DFT results

Compound	Symmetry	Case	Theory	Remark	Result
In-Ga-Zn oxide (amorphous, 3:1:1 metal atomic ratio)	-	Ga atom (neighbours O at 1.80, 1.82, 1.84 and 1.85 Å; nearest metal In at 3.03 Å), defect-free, melt-quenched sample 5	r²SCAN ΔSCF	not checked against measurements; a learned potential made the glass	Ga 2p BE shift vs. mean Ga BE of the defect-free film -0.05 eV
In-Ga-Zn oxide (amorphous, 3:2:1 metal atomic ratio)	-	Ga atom (neighbours O at 1.85, 1.91, 1.99, 2.00 and 2.02 Å; nearest metal In at 3.04 Å; 2.62 Å from the defect) at interstitial H (charge +1; as a hydroxyl; nearest metals In at 2.6 Å, In at 2.6 Å, Ga at 2.6 Å, Ga at 2.7 Å and In at 3.0 Å)	HSE06 ΔSCF on r²SCAN geometries	not checked against measurements; a learned potential made the glass; without the cell's charged background, about 0.2 eV higher per unit of positive charge	Ga 2p BE shift vs. mean Ga BE of the defect-free film 0.01 eV
bixbyite In2O3	Ia-3	Ga on In's site next to W on In's site, charge +3, on the In site with 6 O at 2.13 to 2.23 Å, atom: Ga with 5 O at 1.89 to 2.07 Å, part of the defect	HSE06 ΔSCF on r²SCAN geometries	such values missed their lab check, which had only other elements	Ga 2p binding energy minus that of gallium substituting for indium in charge state 0 1.15 eV
Al₂O₃/GaN(0001) stack	-	Ga atom (bonded to 3 N at 1.85 to 1.87 Å; 2.4 Å from the defect's centre; 1.8 Å into the GaN from the interface at the N face (000-1) of GaN) at an N vacancy (charge +3; 0.9 Å into the GaN from the interface at the N face (000-1) of GaN) in a stack	r²SCAN ΔSCF on HSE06 geometries	atoms' shifts narrowly missed their lab check; one small model of the interface; the glass has partly ordered; a final state kept from drawing electrons into an empty level	Ga 2p XPS peak shift towards higher binding energy from the mean peak position inside defect-free GaN 1.97 eV
a-Ga-Zn-O (cation ratio Ga:Zn = 1:1)	-	Ga atom (neighbours O at 1.83, 1.87, 1.88 and 2.03 Å; nearest metal Zn at 2.89 Å; 2.4 Å from the defect) at interstitial H (charge +1; as a hydroxyl; nearest metals Ga at 2.4 Å, Ga at 2.4 Å, Zn at 2.5 Å, Zn at 2.6 Å and Zn at 2.9 Å)	r²SCAN ΔSCF	not checked against measurements; a learned potential made the glass; without the cell's charged background, about 0.2 eV higher per unit of positive charge	Ga 2p BE shift vs. mean Ga BE of the defect-free film 0.62 eV
epitaxial Al₀.₂₅Ga₀.₇₅N on GaN(0001) with no misfit strain relaxation	-	Ga atom (bonded to 3 N at 1.95 to 2.00 Å; 1.9 Å from the defect's centre; 3.5 Å into the GaN from the interface at the Ga face (0001) of GaN) at an N vacancy (charge 0; spin moment 1 μB; 4.2 Å into the GaN from the interface at the Ga face (0001) of GaN) in a stack	HSE06 ΔSCF	atoms' shifts narrowly missed their lab check; one small model of the interface; the alloy is an ordered stand-in; the mean of any spin-split line	Ga 2p XPS peak shift towards higher binding energy from the mean peak position inside defect-free GaN -0.21 eV
alpha-quartz SiO₂	P3₂21	Na interstitial neighboring Ga on the Si site, charge 0, atom: Ga with 4 O at 1.78 to 1.85 Å, part of the defect	HSE06 ΔSCF on r²SCAN geometries	such values missed their lab check, which had only other elements	Ga 2p binding energy minus that of gallium substituting for silicon in charge state -1 1.26 eV
cation-terminated In₀.₅Ga₀.₅As(001)/Al₂O₃ heterostructure	-	Ga atom (bonded to 2 O at 1.83 to 1.92 Å and 2 As at 2.46 to 2.53 Å; bonded to the added O; 0.6 Å into the In0.5Ga0.5As from the interface) at a Ga dangling bond (backed by two As and one O) with added OH (charge 0; 0.2 Å into the amorphous Al2O3 from the interface) in a stack	r²SCAN ΔSCF on HSE06 geometries	atoms' shifts narrowly missed their lab check; one small model of the interface; the alloy is an ordered stand-in	Ga 2p CLS vs. the same atom with the defect absent 0.04 eV
a-Ga-Zn-O (cation ratio Ga:Zn = 5:1)	-	Ga atom (neighbours O at 1.87, 1.87 and 1.95 Å; H at 1.56 Å; nearest metal Ga at 3.03 Å; 1.56 Å from the defect) at an O vacancy holding one H (charge +1; as H on metal; the missing O was bonded to 2 Ga and 1 Zn; nearest metals Ga at 1.8 Å, Ga at 2.2 Å, Zn at 2.4 Å, Ga at 2.9 Å and Ga at 3.1 Å)	r²SCAN ΔSCF	not checked against measurements; a learned potential made the glass; without the cell's charged background, about 0.2 eV higher per unit of positive charge	Ga 2p BE shift vs. mean Ga BE of the defect-free film 0.41 eV
MgO	Fm-3m	Ga on Mg's site next to interstitial H, charge -2, atom: Ga with 1 H at 1.69 Å, 6 O at 2.32 to 2.46 Å and 7 Mg at 2.83 to 2.98 Å, part of the defect	HSE06 ΔSCF on r²SCAN geometries	such values missed their lab check, which had only other elements	Ga 2p binding energy minus that of gallium substituting for magnesium in charge state +1 -3.67 eV
In-Ga-Zn oxide (amorphous, 3:1:2 metal atomic ratio)	-	nearest metal to an H on metal at interstitial H (charge -1)	HSE06 ΔSCF on r²SCAN geometries	not checked against measurements; a learned potential made the glass; without the cell's charged background, about 0.2 eV higher per unit of positive charge; some sites aren't minima in HSE06; some sites include a lasting rearrangement of the glass; most sites probably have a lower form	Ga 2p XPS binding-energy shift from the element's average in the defect-free film (mean over 5 Ga-occupied sites) -0.05 eV; lower end of the range of Ga 2p binding-energy shifts ΔEb at 5 Ga sites (zero at the Ga mean of the film without defects) -0.36 eV; ΔBE(Ga 2p) relative to the Ga mean in the defect-free film (max of 5 Ga sites) 0.21 eV; Zn 2p XPS binding-energy shift from the element's average in the defect-free film (mean over 13 Zn-occupied sites) 0.03 eV; lower end of the range of Zn 2p binding-energy shifts ΔEb at 13 Zn sites (zero at the Zn mean of the film without defects) -0.42 eV; ΔBE(Zn 2p) relative to the Zn mean in the defect-free film (max of 13 Zn sites) 0.55 eV
a-In-Ga-O (cation ratio In:Ga = 1:5)	-	Ga atom (neighbours O at 1.84, 1.85, 1.90 and 2.28 Å; H at 1.59 Å; nearest metal Ga at 2.99 Å; 1.59 Å from the defect) at an O vacancy holding one H (charge +1; as H on metal; the missing O was bonded to 3 Ga; nearest metals Ga at 1.8 Å, Ga at 2.0 Å, Ga at 2.1 Å, Ga at 3.1 Å and Ga at 3.6 Å)	r²SCAN ΔSCF	not checked against measurements; a learned potential made the glass; without the cell's charged background, about 0.2 eV higher per unit of positive charge	Ga 2p BE shift vs. mean Ga BE of the defect-free film -0.42 eV
a-Ga-Zn-O (cation ratio Ga:Zn = 1:2)	-	Ga atom (neighbours O at 1.83, 1.84, 2.00 and 2.18 Å; H at 1.63 Å; nearest metal Ga at 2.93 Å; 1.63 Å from the defect) at an O vacancy holding two H (charge 0; as two H on metals; the missing O was bonded to 2 Ga and 1 Zn; nearest metals Zn at 1.7 Å, Ga at 2.3 Å, Ga at 2.3 Å, Zn at 3.4 Å and Ga at 3.4 Å)	LAK ΔSCF on r²SCAN geometries	not checked against measurements; a learned potential made the glass	Ga 2p BE shift vs. mean Ga BE of the defect-free film 0.10 eV
amorphous In-Ga-Zn oxide (In:Ga:Zn = 2:3:1)	-	Ga atom (neighbours O at 1.79, 1.81 and 1.90 Å; H at 1.69 Å; nearest metal Ga at 3.11 Å; 1.69 Å from the defect) at an O vacancy holding two H (charge +2; as one H on metal and a hydroxyl; the missing O was bonded to 2 In and 1 Ga; nearest metals Ga at 1.8 Å, In at 2.1 Å, In at 2.5 Å, Ga at 2.9 Å and Zn at 3.1 Å)	LAK ΔSCF on r²SCAN geometries	not checked against measurements; a learned potential made the glass; without the cell's charged background, about 0.2 eV higher per unit of positive charge	Ga 2p BE shift vs. mean Ga BE of the defect-free film 0.53 eV
In-Ga-Zn oxide (amorphous, 1:4:1 metal atomic ratio)	-	Ga atom (neighbours O at 1.89, 1.93, 1.98, 1.99 and 2.00 Å; nearest metal Ga at 2.86 Å; 2.42 Å from the defect) at interstitial H (charge +1; as a hydroxyl; nearest metals Ga at 2.4 Å, In at 2.8 Å, Ga at 2.8 Å, Ga at 3.0 Å and In at 3.1 Å)	HSE06 ΔSCF on r²SCAN geometries	not checked against measurements; a learned potential made the glass; without the cell's charged background, about 0.2 eV higher per unit of positive charge	Ga 2p BE shift vs. mean Ga BE of the defect-free film 0.19 eV
amorphous InGaZnO4 of low density (5.53 g/cm³)	-	Ga atom (neighbours O at 1.82, 1.83 and 1.87 Å; H at 1.64 Å; nearest metal Ga at 3.11 Å; 1.64 Å from the defect) at an O vacancy holding two H (charge 0; as two H on metals; the missing O was bonded to 3 In and 1 Ga; nearest metals Ga at 1.9 Å, In at 2.3 Å, In at 2.4 Å, In at 2.8 Å and Zn at 3.3 Å)	HSE06 ΔSCF on r²SCAN geometries	not checked against measurements; a learned potential made the glass; includes a lasting rearrangement of the glass	Ga 2p BE shift vs. mean Ga BE of the defect-free film -0.12 eV
Ga₂O₃ (amorphous)	-	Ga atom (neighbours O at 1.87, 2.00, 2.05 and 2.06 Å; H at 1.52 Å; nearest metal Ga at 3.03 Å; 1.52 Å from the defect) at an O vacancy with one H 2.5 Å away (charge -1; as H on metal; the missing O was bonded to 3 Ga; the metals nearest to the vacant site are Ga at 1.1 Å, Ga at 1.6 Å, Ga at 2.5 Å, Ga at 3.1 Å and Ga at 3.4 Å)	LAK ΔSCF on r²SCAN geometries	not checked against measurements; a learned potential made the glass; metals trap two of the electrons; without the cell's charged background, about 0.2 eV higher per unit of positive charge	Ga 2p BE shift vs. mean Ga BE of the defect-free film -0.48 eV
a-Ga-Zn-O (cation ratio Ga:Zn = 2:1)	-	metal with a share of the trapped electrons at an O vacancy holding one H (charge -1; with two electrons trapped on metals)	LAK ΔSCF on r²SCAN geometries	not checked against measurements; a learned potential made the glass; without the cell's charged background, about 0.2 eV higher per unit of positive charge; some sites may ionize in a larger cell; some sites include a lasting rearrangement of the glass	Ga 2p XPS binding-energy shift from the element's average in the defect-free film (mean over 40 Ga-occupied sites) -0.59 eV; lower end of the range of Ga 2p binding-energy shifts ΔEb at 40 Ga sites (zero at the Ga mean of the film without defects) -1.08 eV; ΔBE(Ga 2p) relative to the Ga mean in the defect-free film (max of 40 Ga sites) -0.18 eV; chemical shift of the Ga 2p binding energy with respect to its average in the defect-free film, averaged over the 3 Ga atoms bound to 2 O and 1 H -0.37 eV; average Ga 2p binding energy shift of the 32 Ga atoms coordinated by 3 O, with respect to the Ga average in the defect-free film -0.62 eV; chemical shift of the Ga 2p binding energy with respect to its average in the defect-free film, averaged over the 3 Ga atoms bound to 3 O and 1 H -0.42 eV
a-In-Ga-O (cation ratio In:Ga = 3:1)	-	Ga atom (neighbours O at 1.83, 1.91, 1.93, 1.96 and 2.16 Å; nearest metal In at 3.13 Å; 2.69 Å from the defect) at interstitial H (charge +1; as a hydroxyl; nearest metals In at 2.6 Å, Ga at 2.6 Å, Ga at 2.7 Å, In at 2.9 Å and In at 2.9 Å)	LAK ΔSCF on r²SCAN geometries	not checked against measurements; a learned potential made the glass; without the cell's charged background, about 0.2 eV higher per unit of positive charge	Ga 2p BE shift vs. mean Ga BE of the defect-free film 0.14 eV
zinc-blende GaP	F4̄3m	Zn on the Ga site, charge -1, atom: Ga with 4 P at 2.34 to 2.37 Å, 3.8 Å from the defect	PBEsol ΔSCF on r²SCAN geometries	such values missed their lab check, which had only other elements; one k-point can split like atoms by about 0.3 eV	Ga 2p binding energy shift with respect to the pristine bulk -0.32 eV
HfZrO₄	Pc	Ga on the Hf site neighboring Al on the Zr site, polar orthorhombic phase, Hf and Zr in alternate (001) planes, charge -2, atom: Ga with 5 O at 1.90 to 2.13 Å, part of the defect	HSE06 ΔSCF on r²SCAN geometries	such values missed their lab check, which had only other elements	Ga 2p binding energy minus that of gallium substituting for hafnium in charge state -1 -0.07 eV
a-In-Ga-O (cation ratio In:Ga = 2:1)	-	Ga atom (neighbours O at 1.87, 1.88, 1.90, 2.02 and 2.03 Å; nearest metal In at 3.27 Å), defect-free, melt-quenched sample 5	LAK ΔSCF on r²SCAN geometries	not checked against measurements; a learned potential made the glass	Ga 2p BE shift vs. mean Ga BE of the defect-free film 0.12 eV
amorphous In-Ga-Zn oxide (In:Ga:Zn = 2:1:1)	-	Ga atom (neighbours O at 1.91, 1.93, 1.95 and 2.05 Å; H at 1.59 Å; nearest metal Ga at 3.00 Å; 1.59 Å from the defect) at an O vacancy holding one H (charge -1; as H on metal; the missing O was bonded to 1 In, 1 Ga and 1 Zn; nearest metals Zn at 1.5 Å, Ga at 1.8 Å, In at 2.0 Å, Ga at 2.7 Å and Zn at 3.5 Å)	LAK ΔSCF on r²SCAN geometries	not checked against measurements; a learned potential made the glass; the structure isn't a minimum in HSE06; it may ionize in a larger cell; metals trap two of the electrons, and in HSE06 such forms are almost never as stable as charge +1; without the cell's charged background, about 0.2 eV higher per unit of positive charge	Ga 2p BE shift vs. mean Ga BE of the defect-free film -0.66 eV
slab of GaN with Si₃N₄-covered polar faces	-	Ga atom (bonded to 4 N at 1.87 to 1.99 Å; 3.0 Å from the defect's centre; 1.4 Å into the GaN from the interface at the N face (000-1) of GaN) at a Si dangling bond (backed by three N) (charge 0; spin moment 1 μB; 1.0 Å into the amorphous Si3N4 from the interface at the N face (000-1) of GaN) in a stack	PBEsol ΔSCF on HSE06 geometries	atoms' shifts narrowly missed their lab check; one small model of the interface; the mean of any spin-split line	Ga 2p CLS vs. the same atom with the defect absent -0.02 eV
slab of Al₀.₂₅Ga₀.₇₅N with SiO₂-covered polar faces	-	Ga atom (bonded to 4 N at 1.95 to 1.97 Å; 3.5 Å from the defect's centre; 3.9 Å into the Al0.25Ga0.75N from the interface at the N face (000-1) of Al0.25Ga0.75N) at interstitial H (charge +1; 5.1 Å into the Al0.25Ga0.75N from the interface at the N face (000-1) of Al0.25Ga0.75N) in a stack	PBEsol ΔSCF on HSE06 geometries	atoms' shifts narrowly missed their lab check; one small model of the interface	Ga 2p XPS peak shift towards higher binding energy from the mean peak position inside defect-free Al₀.₂₅Ga₀.₇₅N 0.36 eV; initial-state contribution to the Ga 2p core-level shift relative to the mean line position inside defect-free Al₀.₂₅Ga₀.₇₅N 0.36 eV; screening part of ΔBE(Ga 2p) vs. avg. BE inside defect-free Al₀.₂₅Ga₀.₇₅N 0.00 eV
wurtzite GaN	-	vacancy on the N sublattice neighboring Li on the Ga site, charge +1, atom: Ga with 3 N at 1.86 to 1.88 Å, 2.3 Å from the defect	HSE06 ΔSCF on r²SCAN geometries	such values missed their lab check, which had only other elements	Ga 2p binding energy shift with respect to the pristine bulk 1.47 eV
In-Ga-Zn oxide (amorphous, 1:3:2 metal atomic ratio)	-	Ga atom (neighbours O at 1.90, 1.95, 1.98 and 2.03 Å; H at 1.69 Å; nearest metal Zn at 2.82 Å; 1.69 Å from the defect) at an O vacancy with one H 3.9 Å away (charge -1; as H on metal; the missing O was bonded to 1 Ga and 3 Zn; the metals nearest to the vacant site are Ga at 1.6 Å, Zn at 1.6 Å, Ga at 2.0 Å, Ga at 3.2 Å and Ga at 3.3 Å)	HSE06 ΔSCF on r²SCAN geometries	not checked against measurements; a learned potential made the glass; it may ionize in a larger cell; metals trap two of the electrons, and in HSE06 such forms are almost never as stable as charge +1; without the cell's charged background, about 0.2 eV higher per unit of positive charge	Ga 2p BE shift vs. mean Ga BE of the defect-free film 0.00 eV
a-In-Ga-O (cation ratio In:Ga = 1:1)	-	Ga atom (with a share of the trapped electrons; neighbours O at 1.84, 1.92 and 1.96 Å; nearest metal In at 2.62 Å; 1.5 Å from the defect) at an O vacancy holding one H (charge -1; as H on metal; the missing O was bonded to 2 In and 1 Ga; nearest metals Ga at 1.5 Å, In at 1.8 Å, In at 2.3 Å, Ga at 3.0 Å and Ga at 3.3 Å)	r²SCAN ΔSCF	not checked against measurements; a learned potential made the glass; it may ionize in a larger cell; metals trap two of the electrons, and in HSE06 such forms are almost never as stable as charge +1; without the cell's charged background, about 0.2 eV higher per unit of positive charge	Ga 2p BE shift vs. mean Ga BE of the defect-free film -0.45 eV